Calculations on CoNiAl2 (P4/mmm) with PET-OMat-S (machine-learned potential) yield a formation energy of -0.62 eV per atom.
With DFT (LDA), we obtain for CdSnO3 (C2/m) a formation energy of -1.63 eV per atom.
With revTPSS, we obtain for Mg3Zn3TeSe5 (P31m) (remark: doubtful: it includes the strain energy of another functional's geometry) a formation energy of -0.91 eV per atom.
With r²SCAN+D3(BJ), we obtain for WAsI (Pm) a formation energy of 0.15 eV per atom.
With DFT (LDA), we obtain for Sr3ZrHfTiO9 (Amm2) a formation energy of -3.67 eV per atom.
With PET-OMat-S (machine-learned potential), we obtain for KNdTe2 (R-3m) a formation energy of -1.43 eV per atom.
Calculations on Al2AsPO8 (I-4) with MACE-MPA-0+D3(BJ) (machine-learned potential) yield a formation energy of -2.48 eV per atom.
With DFT-PBE, we obtain for C49 TiSi2 a formation energy of -0.56 eV per atom. Experimentally, TiSi2 (Fddd) has a formation enthalpy of -42.9 kcal/mol (298 K).
Calculations on Si6C4SnGe (P1) with optB88-vdW (remark: doubtful: it includes the strain energy of another functional's geometry) yield a formation energy of 0.29 eV per atom.
Calculations on CdBiS2Cl (Pnma) with SevenNet-0 (machine-learned potential) yield a formation energy of -0.66 eV per atom.
Calculations on W2CoB2 (Immm) with DFT-PBEsol yield a formation energy of -0.53 eV per atom.
Calculations on Bi5SbSe3Te3 (P3m1) with TPSS (remark: doubtful: it includes the strain energy of another functional's geometry) yield a formation energy of -0.29 eV per atom.
With DFT (LDA), we obtain for Cd2Zn2SeTe3 (Pmm2) (remark: doubtful: it includes the strain energy of another functional's geometry) a formation energy of -0.37 eV per atom.
With DFT (LDA), we obtain for HfZrO4 (C2/m) (remark: doubtful: it includes the strain energy of another functional's geometry) a formation energy of -3.86 eV per atom.
With PET-MAD-S 1.6 (machine-learned potential), we obtain for AgPd3 (Pm-3m) a formation energy of -0.01 eV per atom.
Calculations on Sc6AlInN8 (Cm) with PET-MAD-S 1.6 (machine-learned potential) yield a formation energy of -1.80 eV per atom.